Calculations on H interstitial in amorphous InGaZnO$_4$ (cooling rate 270 K/ps) (168-atom sample no. 8) with r2SCAN + transition-state theory (remark: a learned potential made the glass; the activation energy is too high, to judge by measurements) yield an activation energy of the defect's diffusivity (charge +1, 100 to 400 °C) of 1.04 eV and a log10 of the diffusivity's Arrhenius prefactor in cm²/s (charge +1, 100 to 400 °C) of -2.3.